Simulation summary

According to optB88-vdW//rev-vdW-DF2, CH2 adsorbed on Si-terminated MnP-type RhSi(011) (axes b < a < c) precovered with 8.8 CH3 per nm² (slab cell with a surface area of 1.58 nm²) (remark: the same calculation in rev-vdW-DF2 missed its lab check on clean surfaces; the layer has a lower arrangement that the search missed; the search may have missed a lower arrangement of the layer) has a formation energy (against CH4(g) and H2(g)) of 1.66 eV.

According to RPBE//rev-vdW-DF2, CHCCCC adsorbed on Al/Ru-terminated RuAl(110) (remark: the same calculation in rev-vdW-DF2 missed its lab check) has a formation energy (against CH4(g) and H2(g)) of 8.77 eV.

At the optB88-vdW//rev-vdW-DF2 level, monatomic carbon adsorbed on the (110) facet of CoAl terminated by both Al and Co after uptake of 6.6 oxygen adatoms per square nanometer (slab cell with a surface area of 0.91 nm²) (remark: the same calculation in rev-vdW-DF2 missed its lab check on clean surfaces) shows a formation energy (against CH4(g) and H2(g)) of 1.44 eV and a change in adsorption energy from the clean surface (positive if weaker) of -0.07 eV.

At the r2SCAN+rVV10//rev-vdW-DF2 level, H atom adsorbed on Ir(211) precovered with 1.6 methylcyclopentadienyl (MeCp) groups per nm² (slab cell with a surface area of 1.82 nm²) (remark: the same calculation in rev-vdW-DF2 missed its lab check on clean surfaces) shows a formation energy (against H2(g)) of -0.91 eV.